First-principles data

Crystal; System; Theory; Remark; Result
amorphous In-Ga-Zn oxide (In:Ga:Zn = 1:2:1); "Ga atom (bonded to 4 O; 3.50 Å from the defect) at an O vacancy (charge +2; the missing O was bonded to 1 In and 2 Zn; nearest metals Zn at 2.0 Å, In at 2.0 Å, Zn at 2.1 Å, Ga at 3.5 Å and In at 3.7 Å)"; DFT-r2SCAN; "such values missed their lab check; a learned potential made the glass; includes a lasting rearrangement of the glass; the sign means little, as η is near 1"; "quadrupole coupling C_Q of ⁷¹Ga 18.7 MHz; field-gradient asymmetry η 0.97"
amorphous indium-gallium oxide (1:2 In:Ga); Ga atom (bonded to 4 O at 1.82 to 1.88 Å) (the lower in coupling of 2 such), pristine structure from quench run 8; LAK on r2SCAN geometries; "such values missed their lab check; a learned potential made the glass"; quadrupole coupling C_Q of ⁷¹Ga 12.5 MHz
amorphous In-Ga-Zn oxide (In:Ga:Zn = 1:4:1); "Ga atom (bonded to 4 O; to 5 O without the defect; 2.48 Å from the defect) at interstitial H (charge -1; as a hydroxyl; nearest metals Ga at 2.5 Å, Zn at 2.5 Å, Ga at 2.5 Å, Ga at 2.5 Å and Ga at 2.7 Å)"; HSE06 on r2SCAN geometries; "such values missed their lab check; a learned potential made the glass; metals trap two of the electrons, and in HSE06 such forms are almost never as stable as charge +1; includes a lasting rearrangement of the glass"; quadrupole coupling C_Q of ⁷¹Ga -30.3 MHz
a-InGaZnO (In:Ga:Zn = 3:2:1); "Ga atom (bonded to 5 O; to 4 O without the defect; 2.67 Å from the defect) at an O vacancy (charge +2; the missing O was bonded to 1 In, 2 Ga and 1 Zn; nearest metals In at 2.3 Å, Zn at 2.4 Å, Ga at 2.6 Å, Ga at 2.7 Å and Ga at 3.1 Å)"; DFT-r2SCAN; "such values missed their lab check; a learned potential made the glass"; "quadrupole coupling C_Q of ⁷¹Ga 20.5 MHz; field-gradient asymmetry η 0.85"
a-InGaZnO (In:Ga:Zn = 2:3:1); "Ga atom (bonded to 5 O; 3.64 Å from the defect) at an O vacancy with one H 2.9 Å away (charge -1; as H on metal; the missing O was bonded to 1 In and 2 Ga; the metals nearest to the vacant site are Ga at 1.4 Å, Ga at 1.6 Å, In at 2.2 Å, Ga at 2.8 Å and Ga at 3.5 Å)"; LAK on r2SCAN geometries; "such values missed their lab check; a learned potential made the glass; metals trap two of the electrons, and in HSE06 such forms are almost never as stable as charge +1"; quadrupole coupling C_Q of ⁷¹Ga -15.0 MHz
amorphous gallium-zinc oxide (2:1 Ga:Zn); "Ga atom (bonded to 4 O; 3.66 Å from the defect) at interstitial H (charge -1; as H on metal; nearest metals Ga at 1.6 Å, Zn at 1.8 Å, Ga at 2.9 Å, Ga at 3.2 Å and Zn at 3.2 Å)"; LAK on r2SCAN geometries; "such values missed their lab check; a learned potential made the glass; usually not the lowest form at this charge"; quadrupole coupling C_Q of ⁷¹Ga -15.5 MHz
amorphous indium-gallium oxide (1:5 In:Ga); "Ga atom (neighbours O at 1.88, 1.90, 1.94, 1.95 and 1.96 Å; nearest metal Ga at 2.91 Å; 2.62 Å from the defect) at interstitial H (charge +1; as a hydroxyl; nearest metals Ga at 2.3 Å, Ga at 2.5 Å, Ga at 2.6 Å, Ga at 2.7 Å and Ga at 2.9 Å)"; LAK on r2SCAN geometries; "such values missed their lab check; a learned potential made the glass"; "quadrupole coupling C_Q of ⁷¹Ga 20.4 MHz; field-gradient asymmetry η 0.35"
amorphous gallium-zinc oxide (5:1 Ga:Zn); Ga atom (bonded to 4 O at 1.85 to 1.92 Å), pristine structure from quench run 8; r2SCAN with semicore states; "such values missed their lab check; a learned potential made the glass"; quadrupole coupling C_Q of ⁷¹Ga 10.6 MHz
a-InGaZnO (In:Ga:Zn = 1:3:2); "Ga atom (bonded to 4 O; 2.66 Å from the defect) at interstitial H (charge -1; as H on metal; nearest metals Ga at 1.6 Å, Zn at 2.3 Å, Zn at 2.4 Å, Ga at 2.7 Å and Zn at 3.1 Å)"; LAK on r2SCAN geometries; "such values missed their lab check; a learned potential made the glass; usually not the lowest form at this charge"; quadrupole coupling C_Q of ⁷¹Ga 17.8 MHz
amorphous gallium-zinc oxide (1:1 Ga:Zn); Ga atom (bonded to 4 O at 1.79 to 1.87 Å), pristine structure from quench run 5; LAK on r2SCAN geometries; "such values missed their lab check; a learned potential made the glass"; quadrupole coupling C_Q of ⁷¹Ga -19.7 MHz
a-InGaZnO (In:Ga:Zn = 2:1:3); "Ga atom (bonded to 4 O; 3.50 Å from the defect) at an O vacancy holding one H (charge -1; as H on metal; the missing O was bonded to 1 Ga and 3 Zn; nearest metals Ga at 1.8 Å, Zn at 1.9 Å, Zn at 2.5 Å, Zn at 2.9 Å and Zn at 3.3 Å)"; HSE06 on r2SCAN geometries; "such values missed their lab check; a learned potential made the glass; it may ionize in a larger cell; metals trap two of the electrons, and in HSE06 such forms are almost never as stable as charge +1; the sign means little, as η is near 1"; quadrupole coupling C_Q of ⁷¹Ga -6.1 MHz
a-InGaZnO (In:Ga:Zn = 1:1:2); Ga atom (bonded to 5 O at 1.87 to 2.06 Å), pristine structure from quench run 8; r2SCAN with semicore states; "such values missed their lab check; a learned potential made the glass"; quadrupole coupling C_Q of ⁷¹Ga -4.8 MHz
Ga2O3 in the amorphous state; "Ga atom (bonded to 4 O; 3.39 Å from the defect) at interstitial H (charge -1; as H on metal; nearest metals Ga at 1.7 Å, Ga at 1.9 Å, Ga at 2.8 Å, Ga at 3.2 Å and Ga at 3.3 Å)"; DFT-r2SCAN; "such values missed their lab check; a learned potential made the glass; usually not the lowest form at this charge"; "quadrupole coupling C_Q of ⁷¹Ga -15.0 MHz; field-gradient asymmetry η 0.33"
amorphous In-Ga-Zn oxide (In:Ga:Zn = 2:1:2); "Ga atom (bonded to 5 O; 2.55 Å from the defect) at interstitial H (charge +1; as a hydroxyl; nearest metals Zn at 2.5 Å, Zn at 2.5 Å, Ga at 2.5 Å, In at 2.7 Å and In at 3.2 Å)"; DFT-r2SCAN; "such values missed their lab check; a learned potential made the glass"; "quadrupole coupling C_Q of ⁷¹Ga 22.9 MHz; field-gradient asymmetry η 0.06"
amorphous In-Ga-Zn oxide (In:Ga:Zn = 3:1:1); Ga atom (bonded to 5 O at 1.89 to 2.17 Å), defect-free, quenched sample 6; LAK on r2SCAN geometries; "such values missed their lab check; a learned potential made the glass"; quadrupole coupling C_Q of ⁷¹Ga 15.8 MHz
amorphous indium-gallium oxide (3:1 In:Ga); "Ga atom (bonded to 4 O; 3.47 Å from the defect) at interstitial H (charge +1; as a hydroxyl; nearest metals In at 2.5 Å, In at 2.7 Å, In at 2.9 Å, In at 3.2 Å and In at 3.3 Å)"; LAK on r2SCAN geometries; "such values missed their lab check; a learned potential made the glass"; quadrupole coupling C_Q of ⁷¹Ga -9.8 MHz